DFT results

Na$_2$CrCl$_4$ (No. 12)
functional: r2SCAN+rVV10
mass density: 2.42 g/cc
decomposition energy (negative if stable): 7 meV/atom
cohesive energy per atom: 3.45 eV per atom

CeCoSi$_2$ (No. 63)
functional: DFT-PBE
net spin moment: 0.0 μB per atom

Co2ICl3 (C2)
functional: r2SCAN+U+rVV10
maximum local moment m$_{max}$: 2.55 Bohr magnetons
magnetisation μ$_{0M}$: 0.00 T
energy of the lowest non-ferromagnetic order relative to the ferromagnetic state: -25 meV per magnetic atom

CsZnAlSe$_3$ (No. 17)
functional: DFT-HSE06
theoretical E$_g$: 2.6 eV